* ordered In0.5Ga0.5Se0.5Te0.5 in Fmmm: DFT-PBEsol formation energy per atom -0.35 eV/atom
* ZrTa2C3 in C2/m, C2/m ordered phase, 50% dissimilar pairs: PET-MAD-S 1.6 (machine-learned potential) formation energy per atom -0.85 eV/atom
* ordered CdS0.25Se0.5Te0.25 in C2/m: PET-OMAD-S (machine-learned potential) formation energy per atom -0.42 eV/atom
* HfZrV2O8 in Pm: DFT-PBE (remark: doubtful: it includes the strain energy of another functional's geometry) formation energy per atom -2.83 eV/atom